Calculated properties

With r2SCAN, we obtain for the (101) face of Ti3Sb (I4/mcm) (d_slab = 9.3 Å) a surface energy of 1.6 J/m².
With HSE12, we obtain for the (11-20) face of Y3AsS2 (P-3m1) (d_slab = 9.8 Å) a work function of 2.8 eV.
Measurements on bulk PbSnS2 (Pnma) find an optical gap of 1.05 eV. Calculations on the (010) surface of PbSnS2 (Pmmn) (5.8 Å film) with HSE06 yield a calculated band gap of 1.9 eV.
Calculations on Ge substituting for N in Al3NP2 (Imm2) (1 in 9) with r2SCAN+D3(BJ) yield a substitution energy of 4.3 eV.
With r2SCAN, we obtain for K4CuAgSb2 (C2/m) a volume of 33 Å³ per atom.
With r2SCAN, we obtain for In2AlN2P (C2) a density of states within about 0.4 eV of the Fermi level of 0.078 states/eV per atom.
With r2SCAN, we obtain for Y2PTe (R3m) a density of states within about 0.4 eV of the Fermi level of 0.424 states/eV per atom.
Calculations on the (110) face of Al2SiTe (I-42d) (d_slab = 18.9 Å) with PET-OMAD-S (machine-learned potential) yield a surface energy of 0.7 J/m².